First-principles data

When As1 Br5 Cl6 [#2] is calculated with r2SCAN+rVV10, the mh at 7° to [100] is 4.3 m0, the effective hole mass 21° away from the [1−1−1] direction is 10 m0 and the effective hole mass 22° away from the [11−1] direction is 17 m0.
We ran DFT (r2SCAN) on N1 Sc1 Sn1 Ti2 [#123] and found that its mean Bader atomic volume of scandium is 10.8 Å^3, its mean Bader atomic volume of titanium is 12.0 Å^3, its mean Bader atomic volume of tin is 31.1 Å^3 and its mean Bader atomic volume of nitrogen is 12.8 Å^3.
We ran r2SCAN+rVV10 shifted to the HSE06 gap on Br8 Cs1 Pa1 Tl2 [#10] and found that its refractive index at 589 nm in a direction 17° from the a axis is 2.02, its RI at 589 nm (39° from the c axis) is 2.06 and its index of refraction for b-polarized light (589 nm) is 2.15.
We ran DFT (r2SCAN) on Au1 Ge2 In3 La3 [#189] and found that its ρλ figure of merit along the worst transport axis is 30.2 ×10⁻¹⁶ Ω m².
When Al4 Ge2 Mo3 [#5] is calculated with DFT (r2SCAN) (remark: metallic, and in good metals electrons carry most of the heat), the Pugh's ratio B/G is 1.66, the compressional wave velocity is 6.77 km s⁻¹, the shear sound velocity is 3.91 km s⁻¹, the average acoustic velocity is 4.34 km s⁻¹, the characteristic Debye temperature Θ is 524 K and the κ_min is 1.3 W m⁻¹ K⁻¹.
When Hf1 Pd2 Zn1 [#123] is calculated with DFT (r2SCAN), the dNN(Pd–Zn) is 2.73 angstrom and the dNN(Hf–Pd) is 2.80 angstrom.
When Co1 Ge1 Hf4 [#97] is calculated with DFT (r2SCAN), the calculated band gap including spin-orbit coupling is 0.00 eV.
When Cd3 Ge2 Pd1 Y3 [#189] is calculated with DFT (r2SCAN), the mean Bader atomic volume of yttrium is 16.6 Å^3, the mean Bader atomic volume of palladium is 23.4 Å^3, the mean Bader atomic volume of cadmium is 22.0 Å^3 and the mean Bader atomic volume of germanium is 28.3 Å^3.
When Fr2 I1 O6 Rb3 [#12] is calculated with DFT (r2SCAN), the dNN(I–O) is 1.92 angstrom, the dNN(Rb–O) is 2.80 angstrom and the dNN(Fr–O) is 2.93 angstrom.
When Au1 Cu3 Ge4 Sr2 [#115] is calculated with DFT (r2SCAN), the reflectance dip wavelength is 450 nm and the dip reflectance is 27 %.
When Ge2 Rh1 Ru1 Y1 [#119] is calculated with DFT (r2SCAN), the CIELAB lightness L* is 74, the a* (CIELAB colour) is 3, the b* (CIELAB color) is 6 and the C* value in CIELAB color space is 7.
When CoFe2(PO4)3 [R-3c] is calculated with r2SCAN+U shifted to the HSE06 gap, the long-wavelength refractive index is 2.06, the high-frequency relative permittivity is 4.25, the refractive index at 589 nm is 2.43, the birefringence Δn at long wavelengths is 0.070, the Δn at 589 nm is 0.400 and the direct absorption edge (α = 1 μm⁻¹) is 1.80 eV.
We ran DFT (r2SCAN) on Ce1 O6 Ti2 [#15] and found that its valence-band hole effective mass at an angle of 2° to the reciprocal axis c* is 2.4 m0, its b-axis hole mass mh,b is 5.0 m0 and its mh at 2° to [100] is 5.2 m0.
When Ge1 Rh1 Zr1 [#189] is calculated with DFT (r2SCAN), the partial DOS of Zr 4d states at EF per eV and Zr atom is 0.20, the partial DOS of Rh 4d states at EF per eV and Rh atom is 0.12, the partial DOS of Ge 4s states at EF per eV and Ge atom is 0.009 and the partial DOS of Ge 4p states at EF per eV and Ge atom is 0.052.
When As1 Rh1 Se1 [#198] is calculated with DFT (r2SCAN), the incompressibility is 143 GPa.
When Cl6 Li1 Pu1 Sn1 [#163] is calculated with r2SCAN+rVV10 shifted to the HSE06 gap, the direct absorption edge (α = 1 μm⁻¹) is 3.54 eV, the calculated absorption onset relative to the band gap is 0.24 eV, the direct absorption edge (α = 10 μm⁻¹) is 5.28 eV, the α_dir(589 nm) is 0.00 per μm and the theoretical maximum power conversion efficiency of a 0.5 μm thick solar cell from direct absorption is 0.9 %.
When Al2 Pd9 Te1 [#123] is calculated with DFT (r2SCAN), the Re εr at 633 nm wavelength is -4.8 and the imaginary permittivity ε″ at 633 nm is 31.
We ran DFT (r2SCAN) on Ba1 Cu1 Mg2 [#63] and found that its dNN(Mg–Cu) is 2.81 angstrom and its dNN(Ba–Cu) is 3.24 angstrom.
When K3SrNi2F9 [P-3m1] is calculated with r2SCAN+U, the K 3p electron count per atom (filled states) is 6.0, the K 3p-band center vs. VBM (occupied states) is -10.98 eV, the Ni 3d electron count per atom (filled states) is 8.1, the Ni 3d-band center vs. VBM (occupied states) is -1.35 eV, the F 2p electron count per atom (filled states) is 5.8 and the F 2p-band center vs. VBM (occupied states) is -2.36 eV.
We ran DFT (r2SCAN) on Ca2 Ge4 Pt3 Rh1 [#115] and found that its partial DOS of Ca 3d states at EF per eV and Ca atom is 0.28, its partial DOS of Rh 4d states at EF per eV and Rh atom is 0.43, its partial DOS of Pt 5d states at EF per eV and Pt atom is 0.23, its partial DOS of Ge 4s states at EF per eV and Ge atom is 0.047 and its partial DOS of Ge 4p states at EF per eV and Ge atom is 0.33.
When MgCu2P4 [Fddd] is calculated with DFT (r2SCAN), the dNN(P–P) is 2.19 angstrom, the dNN(Cu–P) is 2.35 angstrom and the dNN(Mg–P) is 2.62 angstrom.
When LaMg9Ga3 [C2/m] is calculated with DFT (r2SCAN), the free-carrier plasma energy without interband screening is 4.45 eV, the lowest principal unscreened plasma frequency is 3.54 eV, the lowest bulk plasmon energy is 11.92 eV, the −ε′/ε″ (633 nm) is 0.87, the solar absorptivity of the opaque material is 24 % and the visible transmittance T_vis at a film thickness of 10 nm is 18 %.
When Ir2 Ni2 W3 [#65] is calculated with DFT (r2SCAN), the partial DOS of W 5d states at EF per eV and W atom is 0.54, the partial DOS of Ni 3d states at EF per eV and Ni atom is 0.52 and the partial DOS of Ir 5d states at EF per eV and Ir atom is 0.35.
When Ag1 As2 Cd1 La1 [#156] is calculated with DFT (r2SCAN), the in-plane (ab) hole effective mass is 0.26 m0 and the c-axis hole mass mh,c is 0.75 m0.
We ran r2SCAN+U on NaCuCo2F8 [Cmmm] and found that its mean Bader atomic volume of sodium is 7.4 Å^3, its mean Bader atomic volume of copper is 7.7 Å^3, its mean Bader atomic volume of cobalt is 8.9 Å^3 and its mean Bader atomic volume of fluorine is 13.4 Å^3.
We ran DFT (r2SCAN) on Hf2 Pd1 Sb1 [#11] and found that its dNN(Hf–Pd) is 2.70 angstrom and its dNN(Pd–Sb) is 2.72 angstrom.
When CsRbAgP [P21/m] is calculated with hybrid DFT (HSE06), the calculated min. direct gap is 1.66 eV and the calculated band gap including spin-orbit coupling is 1.65 eV.
We ran r2SCAN + SOC on Co1 Sc2 Si1 [#38] and found that its magnetic anisotropy constant K is 0.14 MJ/m³ and its E_MAE is 0.063 meV per magnetic atom.
When LiTb5Sn3 [P63/mcm] is calculated with DFT (r2SCAN), the volume-normalized absorption cross section of a small nanosphere in water (400–700 nm) is 17 μm²/μm³ and the volume-normalized absorption cross section of a small nanosphere in water (700–1350 nm) is 5.6 μm²/μm³.
When Cu2 In1 Pt5 [#55] is calculated with DFT (r2SCAN), the reflectance at a wavelength of 450 nm is 61 %, the reflectance at a wavelength of 550 nm is 67 %, the reflectance at a wavelength of 633 nm is 69 % and the reflectance at a wavelength of 650 nm is 69 %.
When Al3 Co1 Mn2 [#123] is calculated with DFT (r2SCAN), the magnetic moment per atom is 0.00 μB/atom.
We ran r2SCAN+rVV10 on Ba1 Ge1 Hg1 S4 [#40] and found that its Vzz(Ba) is 5.58 ×10²¹ V/m², its electric field gradient asymmetry η at the barium nucleus is 0.91, its Ba quadrupolar coupling magnitude is 31.8 MHz, its highest zero-field quadrupole resonance frequency of the Ba nuclei is 18.0 MHz, its Vzz(Ge) is -3.57 ×10²¹ V/m² and its electric field gradient asymmetry η at the germanium nucleus is 0.53.